According to DFT (PBEsol), AlB2-type NbB2 in P6/mmm (at 4 GPa) has a volume strain εV of -1.286 %.
According to DFT (PBEsol), rutile ZnF2 in P42/mnm (at 16 GPa) has a volume strain εV of -10.36 %.
At the r2SCAN meta-GGA level, calcite CaCO3 in R-3c (at 5 GPa) shows a volume strain εV of -5.435 %.
At the DFT (PBEsol) level, LuAuGe in #186 (at 8 GPa) shows a volume strain εV of -6.290 %.
According to DFT (PBEsol), gamma-MoC in #187 (at 20 GPa) has a volume strain εV of -4.747 %.
At the DFT (PBEsol) level, hexagonal diamond Si in P63/mmc (at 4 GPa) shows a volume strain εV of -3.842 %.
According to PBE+D3(BJ), CdCl2-type CdBr2 (at 2 GPa) has a volume strain εV of -7.493 %.
According to r2SCAN meta-GGA, K4ZnAs2 in R-3m (at 1 GPa) has a volume strain εV of -5.181 %.
At the DFT (PBEsol) level, w-BN in #186 (at 8 GPa) shows a volume strain εV of -1.974 %.
At the DFT (PBEsol) level, 2H-SiC (at 6 GPa) shows a volume strain εV of -2.521 %.
At the DFT (PBEsol) level, T2-MgAl2C2 (at 8 GPa) shows a volume strain εV of -5.175 %.
At the r2SCAN meta-GGA level, CaZn2Sb2 in #164 (at 1 GPa) shows a volume strain εV of -1.921 %.
According to DFT (PBEsol), alpha-BeO (at 12 GPa) has a volume strain εV of -4.910 %.
According to DFT (PBEsol), hexagonal close-packed Zn (at 10 GPa) has a volume strain εV of -9.764 %.
According to DFT (PBEsol), AlH3 in R-3c (at 3 GPa) has a volume strain εV of -6.726 %.
At the DFT (PBEsol) level, tetragonal PtS (at 2.5 GPa) shows a volume strain εV of -1.718 %.
At the DFT (PBEsol) level, CaMg2Sb2 in #164 (at 3 GPa) shows a volume strain εV of -6.035 %.
According to DFT (PBEsol), delafossite ScCuO2 in #166 (at 7.5 GPa) has a volume strain εV of -4.740 %.
At the DFT (PBEsol) level, OsO2 in P42/mnm (at 7.5 GPa) shows a volume strain εV of -2.310 %.
According to DFT (PBEsol), ordered Ga0.5Al0.5As in #156 (at 8 GPa) has a volume strain εV of -8.717 %.
According to DFT (PBEsol), rhombohedral YOF in #166 (at 10 GPa) has a volume strain εV of -5.753 %.
At the DFT (PBEsol) level, rutile MgF2 (at 9 GPa) shows a volume strain εV of -7.237 %.
According to DFT (PBEsol), hcp Re in P63/mmc (at 2.5 GPa) has a volume strain εV of -0.620 %.
According to DFT (PBEsol), B2PSb in #115 (at 8 GPa) has a volume strain εV of -5.284 %.
At the r2SCAN meta-GGA level, KNa2CuO2 in #107 (at 12 GPa) shows a volume strain εV of -18.58 %.
At the DFT (PBEsol) level, rhombohedral LaAlO3 (at 4 GPa) shows a volume strain εV of -1.929 %.
At the DFT (PBEsol) level, β-NaN3 (at 3 GPa) shows a volume strain εV of -9.604 %.
According to DFT (PBEsol), AgAlO2 in #194 (at 2 GPa) has a volume strain εV of -1.155 %.
At the DFT (PBEsol) level, tetragonal LaC2 (at 12 GPa) shows a volume strain εV of -9.322 %.
At the DFT (PBEsol) level, LaYO3 in #156 (at 3 GPa) shows a volume strain εV of -2.216 %.
According to DFT (PBEsol), B11 TiCu (at 3 GPa) has a volume strain εV of -1.937 %.
According to DFT (PBEsol), rhombohedral Al4C3 (at 2 GPa) has a volume strain εV of -1.175 %.